Simulation summary

Within GGA-PBEsol, the band of the skeletal bend at C bonded to three C and Ru (the 2nd highest in wavenumber of 3 such; 2 modes per cell) at the reacting site after the step Ru(dmbd)(CO)3 → Ru(dmbd)(CO)2* + CO* (dmbd = 2,3-dimethylbutadiene) on bare Mo(110) (1.1 nm² cell) (remark: such values missed their lab check in r2SCAN+rVV10; the product may have lower forms) is found to have a harmonic vibrational frequency (intensity-weighted average) of 488 cm^-1.
The band of the antisymmetric deformation of CH3 bonded to N (4 modes per cell) at the reacting site after the step O-HfCl3* + Me2NNH2 → O-HfCl2(NHNMe2)* + HCl (earlier: HfCl4 binds at O-H and loses Cl as HCl) on SiO2(101) (α-cristobalite, 4.9 single silanols/nm²) (1.6 nm² cell) was studied in r2SCAN+rVV10 (remark: not checked against measurements; the product may have lower forms), where its integrated IR absorption intensity per cell, polarised along the surface normal equals 14 km/mol.
Within ωB97X-D3(BJ), the vapor-phase abstraction reaction of SiH(CH3)3 with chlorine atoms producing SiH(CH2)(CH3)2 and HCl is found to have a d(Cl–H) of the new bond in the second product of 1.28 Å, a Cl–H Mayer bond order in the second product (new bond) of 0.99 and a Hirshfeld charge at the Cl center of the second product of -0.13 e.
the silicon nitride wet-etch step in which H2O cleaves the Si-N bond of the model cluster SiF3-NHSiH3 in aqueous solution (6 further explicit waters, in pure water, associative path) was studied in LC-ωPBE-D3(BJ)/SMD//B3LYP-D4 (remark: this method missed its lab check; rough, as its top isn't a saddle; ωB97M-V's Si-N barriers are far below those from measured etch rates), where its Δ‡G at 25 °C (greatest increase from the reactants or any preceding local minimum) equals 26.8 kJ/mol and its log₁₀(k_TST/s⁻¹) per bond (pure H₂O, 25 °C) equals 8.1.
The metal atom (of those within 4 Å) whose 1s level changes most at an O vacancy (charge +2) in a-Ga-Zn-O (cation ratio Ga:Zn = 2:1) was studied in r²SCAN (remark: such values missed their lab check; a learned potential made the glass; some sites include a lasting rearrangement of the glass), where its ⁶⁷Zn QCC magnitude (C_Q), avg. of 12 sites where the metal is Zn equals 40.7 MHz, its smallest absolute ⁶⁷Zn NQCC (C_Q) of 12 sites with Zn in that position equals 20.4 MHz, its highest absolute value of C_Q(⁶⁷Zn) across 12 Zn-occupied sites equals 57.8 MHz, its 1σ spread in the magnitude of C_Q(⁶⁷Zn) across 12 Zn sites equals 13.7 MHz, its average absolute quadrupolar coupling constant C_Q of Zn-67, 7 sites bonded to 3 O equals 51.2 MHz and its average absolute quadrupolar coupling constant C_Q of Zn-67, 4 sites bonded to 4 O equals 26.3 MHz.
Within ωB97M-V/C-PCM//B3LYP-D4, Si-O bond cleavage in SiH(GeH3)2-OH by OH⁻(aq), with SiH(GeH3)2-OH as a model cluster for SiGe (3 further explicit waters, etchant at 1 mol/L, associative path) (remark: this method missed its lab check) is found to have a free energy of the pre-reaction complex with respect to the isolated reactants at 25 °C of -19.7 kJ/mol, a free energy of the Si–O bond-forming transition state TS1 relative to the isolated reactants at 25 °C of 29.9 kJ/mol, a ΔG of the adduct intermediate with respect to the separate reactants at 25 °C of -10.9 kJ/mol, a ΔG‡ of the second TS (Si–O scission with H transfer, 25 °C) measured from the separated reactants of 32.1 kJ/mol and a ΔG of the product complex vs. separated reactants (25 °C) of -18.9 kJ/mol.
a free-standing (10-10) film of 12 cation layers cut from α (corundum, R-3c) Al2O3 (indexed on a 4.8 × 4.8 × 13.0 Å cell, with 2 × (O replaced by 2 F) on each face per 62 Å² cell) was studied in r2SCAN+rVV10 (remark: not checked against measurements), where its layer-resolved ECoN averaged over both slab faces, cation layer 1 from the surface equals 4.6, its layer-resolved ECoN averaged over both slab faces, cation layer 2 from the surface equals 5.4, its layer-resolved ECoN averaged over both slab faces, cation layer 3 from the surface equals 5.6, its layer-resolved ECoN averaged over both slab faces, cation layer 4 from the surface equals 5.8, its layer-resolved ECoN averaged over both slab faces, cation layer 5 from the surface equals 5.8 and its layer-resolved ECoN averaged over both slab faces, cation layer 6 from the surface equals 5.8.
The reaction O-Ta(NMe2)4* + H2O → O-Ta(NMe2)3(OH)* + HNMe2 (co-reactant's ligand exchange; following O-H* + Ta(NMe2)5 → O-Ta(NMe2)4* + HNMe2; the grafted Ta is bonded to one O and one OH of the surface) on amorphous Ta2O5 with 4.7 OH/nm² (1.27 nm² cell) was studied in HSE06-D3(BJ)//r2SCAN+rVV10 (remark: r2SCAN+rVV10 missed its lab check on barriers; a barrierless path may exist; one patch of a glass that a learned potential made; the path ends above the lowest product, and the step's own rise may be far lower), where its maximum uphill energy along the full pathway through desorption, from any state to any later one equals 0.85 eV.
Within r2SCAN on HSE06 geometries, a substitutional Y atom (YC) in cubic C (space group Fd-3m) (charge 0, spin 1/2, about Cs symmetry, nucleus: C with 4 C at 1.51 to 1.56 Å, 2.2 Å from the atom with the most spin, mean of 2 alike) is found to have a net spin within the atom's Voronoi cell of 0.022 electrons.
Within r2SCAN on r2SCAN+rVV10 geometries, 2H-MoTe2 (P63/mmc) with V on 12.5% of the Mo sites (1.6×10²¹ cm⁻³) (bulk layered crystal, periodic array of neutral dopants, at the undoped r2SCAN+rVV10 lattice, no spin-orbit coupling) (remark: the same calculation in HSE06 missed its lab check) is found to have an optical effective mass along c of the undoped host in the rigid-band approximation at the same hole concentration of 2.82 m_0 and an optical effective mass perpendicular to the c axis of the undoped host in the rigid-band approximation at the same hole concentration of 1.14 m_0.
The etch step (*Ge)(*GeH)2Ge(OH) + H2O(g) → (*GeH)2Ge(OH)2 + *GeH (H2O breaking the Ge-Ge back bond) on Ge(110) surface with each topmost Ge atom bonded to one H atom (1.36 nm² cell) was studied in r2SCAN+rVV10 (remark: the saddle covers only part of the step), where its Δμ⊥ per cell (initial surface → TS, outward positive) equals 0.22 e Å, its Hirshfeld charge on the reacting O atom at the transition state equals -0.19 e and its Hirshfeld charge on the reacting H atom at the transition state equals 0.03 e.
Within HSE06-D3(BJ)//r2SCAN+rVV10 with a CCSD(T) cluster correction, the etch step (*N)2(*NH)SiF + HF(g) + NH3(g) → (*N)(*NH)SiF2 + *NH + NH3(g) (HF breaking the Si-N back bond (to *N), with NH3 as the proton's relay) on β-Si3N4(0001) surface with 6.0 F atoms and 6.0 NH groups per nm² (1.50 nm² cell) (remark: r2SCAN+rVV10 missed its lab check on barriers) is found to have an E_act (adsorbed reactants → TS) of 1.28 eV and a transition-state energy relative to the separated reactants of 0.29 eV.
the reaction Ru(chd)(CO)3* → Ru(cyclo[CH2CHCHCHCHCH])(CO)3* + H* on Ru(10-15) precovered with 11.8 H per nm² (1.69 nm² cell, chd: 1,3-cyclohexadiene) was studied in r2SCAN+rVV10//rev-vdW-DF2 (remark: the same calculation in rev-vdW-DF2 missed its lab check on clean surfaces' barriers; it binds differently on the clean surface), where its change in transition-state energy from the clean surface, with both energies relative to the gas equals 1.72 eV.
An O atom (bonded to 1 In and 2 Ga; to 2 In and 2 Ga without the defect; 2.89 Å from the defect) at an O vacancy (charge 0; the missing O was bonded to 1 In and 2 Ga; nearest metals Ga at 1.7 Å, In at 1.8 Å, Ga at 2.4 Å, Ga at 3.4 Å and Ga at 3.4 Å) in a-In-Ga-O (cation ratio In:Ga = 1:2) was studied in r²SCAN (remark: not checked against measurements; a learned potential made the glass; it may ionize in a larger cell; with the core hole its sign may differ), where its initial-state ΔBE(O 1s) vs. the O mean in the defect-free film equals 0.61 eV and its initial-state O 1s core-level shift (CLS) from the same atom's binding energy in the pristine structure equals 0.27 eV.
Within r²SCAN, an O atom (neighbours Zn at 2.01 Å (which has 4 O), In at 2.09 Å (5 O), In at 2.14 Å (6 O), Zn at 2.16 Å (3 O); 2.92 Å from the defect) at an O vacancy with one H 2.8 Å away (charge -1; as H on metal; the missing O was bonded to 2 Ga and 2 Zn; the metals nearest to the vacant site are Ga at 1.5 Å, Ga at 1.6 Å, Zn at 2.5 Å, Zn at 2.8 Å and Ga at 3.6 Å) in InGaZnO4 in a low-density amorphous state at 5.24 g/cm³ (remark: such values missed their lab check; a learned potential made the glass; metals trap two of the electrons, and in HSE06 such forms are almost never as stable as charge +1) is found to have a C_Q(¹⁷O) of 2.53 MHz and an EFG asymmetry parameter η of 0.81.
Within r²SCAN, an O atom (bonded to 3 Ga; 3.64 Å from the defect) at an O vacancy holding one H (charge +1; as H on metal; the missing O was bonded to 3 Ga; nearest metals Ga at 1.9 Å, Ga at 2.2 Å, Ga at 2.6 Å, Ga at 2.7 Å and Ga at 2.9 Å) in amorphous Ga2O3 (remark: not checked against measurements; a learned potential made the glass; without the cell's charged background, about 0.2 eV higher per unit of positive charge; with the core hole its sign may differ) is found to have an initial-state ΔBE(O 1s) vs. the O mean in the defect-free film of -0.11 eV and an initial-state O 1s core-level shift (CLS) from the same atom's binding energy in the pristine structure of 0.26 eV.
A Zn atom (bonded to 4 O; 2.46 Å from the defect) at interstitial H (charge -1; as H on metal; nearest metals Zn at 1.6 Å, In at 1.9 Å, Zn at 2.4 Å, Zn at 2.5 Å and Ga at 2.9 Å) in a-InGaZnO (In:Ga:Zn = 2:1:3) was studied in r²SCAN (remark: not checked against measurements; a learned potential made the glass; usually not the lowest form at this charge; without the cell's charged background, about 0.2 eV higher per unit of positive charge; with the core hole its sign may differ), where its initial-state ΔBE(Zn 1s) vs. the Zn mean in the defect-free film equals 0.15 eV and its initial-state Zn 1s core-level shift (CLS) from the same atom's binding energy in the pristine structure equals 0.02 eV.
An O atom (bonded to 3 Ga and 1 Zn; 2.73 Å from the defect) at interstitial H (charge -1; as H on metal; nearest metals Ga at 1.7 Å, Ga at 1.9 Å, Ga at 2.7 Å, Ga at 3.3 Å and Ga at 3.4 Å) in amorphous Ga-Zn oxide (Ga:Zn = 5:1) was studied in HSE06 on r2SCAN geometries (remark: such values missed their lab check; a learned potential made the glass; usually not the lowest form at this charge), where its C_Q(¹⁷O) equals 3.54 MHz.
An Al atom (bonded to 3 C, and to O of the surface) of intact adsorbed AlMe3 on pristine (001) facet of m-HfO2 (coverage 0.95 per nm²) was studied in r2SCAN ΔSCF on r2SCAN+rVV10 geometries (remark: its lab check passed, but had no case like this; the surface is metastable, as it has a lower form; its calibration, in a metal, may not carry over; at best metastable, as a reacted form is lower), where its binding energy Eb of the aluminum 2p3/2 level with respect to the vacuum level of the surface without adsorbates (calibrated to one measured line) equals 78.22 eV.
Within TASK, N_i point defect near the SiO2-on-Si3N4 interface (1.1 Å into the amorphous SiO2 from interface 2, bonded to 1 N + 1 Si at charge +1, bonded to 3 Si at charge -3) (remark: one site in one model; includes a wider rearrangement of the stack; the defect moves or rebonds away from this site; not converged with the cell's size; the same calculation in HSE06 missed its lab check) is found to have a Hubbard U of the defect level, U_eff, with q = -1 as the middle charge state of 2.58 eV.
Within HSE06 on r2SCAN geometries, 4H-SiC (P63mc) with a substitutional Mn concentration of 1.3×10²¹/cm³ (2.78% of Si lattice sites) (periodic array of neutral dopants, site beside 4 C (quasi-cubic), at the undoped r2SCAN lattice, site symmetry 3m, no spin-orbit coupling) (remark: not checked against measurements; another form is close in energy, and other methods may prefer it) is found to have a second-lowest minority-spin Mn d conduction-band level, mean energy above the VBM of 4.93 eV, a bottom of the second-lowest minority-spin Mn d level in the conduction band above the valence band edge of 4.92 eV, a top of the second-lowest minority-channel Mn d-like state in the conduction band above the VB edge of 4.94 eV, a fractional occupancy of the second-lowest Mn d-derived level in the conduction band, minority spin of 0.0 % and a Mn-projected weight of the second-lowest minority-spin Mn d level in the conduction band of 39 %.
the surface step BH2OC(CF3)(CHC(CF3)(O))* → BHOC(CF3)(CHC(CF3)(O))* + H* on the Rh(211) surface was studied in harmonic transition-state theory on rev-vdW-DF2 (remark: this method missed its lab check on barriers; a lower, chelated state may have been missed), where its log10(kf/s⁻¹) at 200 °C equals 11.6, its log10(kf/s⁻¹) at 300 °C equals 11.9 and its log10(kf/s⁻¹) at 400 °C equals 12.2.
A Rh dopant on a Zn site (RhZn) in cubic ordered Mg0.25Zn0.75Se (space group P-43m) (an ordered alloy) was studied in r2SCAN with HSE06 band edges, where its q_min (lowest stable charge state) equals -1 e.
Within r2SCAN+rVV10 on rev-vdW-DF2 geometries, an ordered monolayer of the thiol C12H26S (R-SH → RS* + H*, R = dodecyl, H* on a surface anion) on bare hexagonal La2O3(0001) (4.99 molecules per nm², 2 per cell) (remark: this kind of calculation missed its lab check; such changes were mostly too negative; includes a rearrangement of the surface) is found to have a WF shift vs. uncoated substrate (flat-band vacuum-level step) of -0.19 eV.
A Zn atom (bonded to 4 O; 3.47 Å from the defect) (the lower in shift of 2 such) at an O vacancy holding one H (charge -1; as H on metal; the missing O was bonded to 1 Ga and 3 Zn; nearest metals Zn at 1.5 Å, Ga at 1.7 Å, Zn at 2.0 Å, Zn at 2.3 Å and Ga at 3.5 Å) in a-InGaZnO (In:Ga:Zn = 1:3:6) was studied in r²SCAN (remark: not checked against measurements; a learned potential made the glass; metals trap two of the electrons, and in HSE06 such forms are almost never as stable as charge +1; without the cell's charged background, about 0.2 eV higher per unit of positive charge; with the core hole its sign may differ), where its initial-state ΔBE(Zn 1s) vs. the Zn mean in the defect-free film equals -0.15 eV and its initial-state Zn 1s core-level shift (CLS) from the same atom's binding energy in the pristine structure equals -0.10 eV.
the reaction Ti(CH3CH(CH3)O)(NH3)* → Ti(CH3CH(CH3)OH)(NH2)* on N/Ti-terminated TiN(100) was studied in optB88-vdW//rev-vdW-DF2 (remark: this method puts whole depositions too far uphill), where its energy of reaction with all species adsorbed separately equals 0.92 eV.
*CH3CH2CH2 → *CH3CHCH2 + *H on the Si/Ti-terminated Ti5Si3(0001) facet was studied in optB88-vdW//rev-vdW-DF2 (remark: not checked against measurements; the program warned about an electronic state), where its energy of reaction with all species adsorbed separately equals -0.68 eV.
Within CCSD(T)//ωB97X-D3(BJ), the gas-phase dissociative ionization e⁻ + Co(NH2)(chd) → Co(chd)⁺ + NH2 + 2 e⁻ (chd: 1,3-cyclohexadiene) (remark: not checked against measurements; a ground state's spin is unsure; spin-contaminated) is found to have a thermochemical threshold at 0 K of 9.40 eV.
The Ca–Sc complex (CaGa–ScGa) in GaN (charge 0, spin 1/2, about C1 symmetry, nucleus: N with 3 Ga at 1.96 to 1.99 Å and 1 Ca at 2.25 Å, with the most spin) was studied in DD-PBE0 on HSE06 geometries, where its ¹⁴N isotropic hyperfine coupling constant equals 25.6 MHz, its ¹⁴N dipolar HFCC A_dip (A∥ = A_iso + 2A_dip) equals 34.3 MHz, its ¹⁴N nuclear quadrupole coupling constant equals 3.57 MHz and its net spin within the atom's Voronoi cell equals 0.722 electrons.
Within HSE06 on r2SCAN geometries, a Ga atom (bonded to 4 O; 3.85 Å from the defect) at an O vacancy with one H 3.9 Å away (charge -1; as H on metal; the missing O was bonded to 2 Ga and 1 Zn; the metals nearest to the vacant site are Ga at 1.3 Å, Ga at 2.1 Å, In at 2.1 Å, Ga at 3.3 Å and Ga at 3.4 Å) in a-InGaZnO (In:Ga:Zn = 1:2:1) (remark: such values missed their lab check; a learned potential made the glass; metals trap two of the electrons, and in HSE06 such forms are almost never as stable as charge +1) is found to have a ⁷¹Ga quadrupole coupling C_Q (eQV_zz/h) of 12.0 MHz.
The reaction Zr* + 4 F* + pyridine(g) → Zr vacancy + ZrF4(py)(g) (py = pyridine) at a top Zr atom (originally bonded to 6 F; already out on the surface, 6.4 Å from its lattice site) on fluorinated monoclinic ZrO2(-111), with 18.0 F per nm² (in a rebuilt form of the surface, 1.33 nm² cell) was studied in RPBE//r2SCAN+rVV10 (remark: not checked against measurements; the surface has many rebuilt forms, and lower ones may exist; the surface is metastable, as it has a lower form), where its energy change of the overall reaction per etched atom equals 0.26 eV.
Within collision-limit rate theory on ωB97M-V//ωB97X-D3(BJ), the gas-phase ligand exchange Zr(N(CH3)2)4 + AlH3 → ZrH(N(CH3)2)3 + AlH2(N(CH3)2) (remark: not checked against measurements; no saddle was found, and the real rate may be far lower; the pair may be trapped as a complex) is found to have a log10 rate constant (upper bound, cm3 molecule-1 s-1, 100 °C, high-P limit) of -9.4, a log10 rate constant (upper bound, cm3 molecule-1 s-1, 200 °C, high-P limit) of -9.3, a log10 rate constant (upper bound, cm3 molecule-1 s-1, 300 °C, high-P limit) of -9.3 and a log10 rate constant (upper bound, cm3 molecule-1 s-1, 400 °C, high-P limit) of -9.3.